First-principles data

PBE+D3 predicts that N on the O site in tetragonal Cu2O2Sr (I4_1/amd) (12.5% N doping) has a net spin moment of the cell of 0.940 μB and a largest spin moment on one atom of 0.281 μB.
DFT (PBE) gives Ag on the Pb site (next to 4 Se and 2 Te) in orthorhombic ordered PbSe0.2Te0.8 (Fmmm) (1 out of 15) (remark: doubtful) a net spin moment of the cell of 0.334 μB and a largest spin moment on one atom of 0.096 μB.
DFT (PBE) predicts that Co substituting for Ag (next to 3 F and 2 N) in Ag2Nb2N3F3 (C2) (25% Co) has a net spin moment of the cell of 2 μB and a largest spin moment on one atom of 1.984 μB.
DFT (PBEsol) predicts that Pb substituting for Y in LaYO3 (P3m1) (1 in 6) has a net spin moment of the cell of 0.999 μB and a largest spin moment on one atom of 0.208 μB.